Computed values

According to HSEsol, hexagonal Ru3GaGe2 [P6/mmm] (P6/mmm order with 30% unlike pairs) has a density of states within about 0.4 eV of the Fermi level of 0.691 states/eV per atom.
At the HSE06 level, orthorhombic CrFe2Si3 [Cmmm] (remark: doubtful: it includes the strain energy of another functional's geometry) shows a formation energy of 0.05 eV/atom.
At the PET-OMAD-S (machine-learned potential) level, monoclinic La3Ru2Ge3 [C2/m] (+2% biaxial strain in the (010) plane) shows an energy relative to the unstrained cell of 7.112 meV/atom and a mean in-plane stress, positive in tension of 2.428 GPa.
At the LDA level, trigonal IrSF [P3m1] shows an electron effective mass of 1.09 m_e.